First-principles data

Re<sub>3</sub>Te<sub>2</sub>Se<sub>2</sub>Br (P-1) | PBE+D3(BJ) | V/N 24.8 Å3/atom
CuO(101) (P4<sub>2</sub>/mmc), 10.1 Å thick film | BLYP | work function Φ 5.32 eV [observed: CuO (tenorite, C2/c): work function = 5.3 eV]
MnFe<sub>2</sub>Co (Imma) | MACE-MPA-0 (machine-learned potential) | elastic-constant Debye temperature T<sub>D</sub> 467.1 K
AuCu<sub>3</sub>Sn<sub>4</sub>(10-10) (P-3m1), 10.8 Å thick film | PBEsol | work function Φ 4.39 eV
PtCuAl4 (P4/mmm), (101) surface, 6.7 Å film | PBE | surface energy per unit area 1.15 J m⁻²
PdSn<sub>4</sub>(001) (Ccce), 9.8 Å thick film | r2SCAN | work function Φ 4.42 eV
TiPtCuAl<sub>3</sub>(010) (Amm2), 3.7 Å thick film | PET-OMat-S (machine-learned potential) | surface energy per unit area 1.57 J m⁻²
In3P2As (I-4m2), (100) surface, 6.4 Å film | HSE06 | CBM depth below vacuum 4.25 eV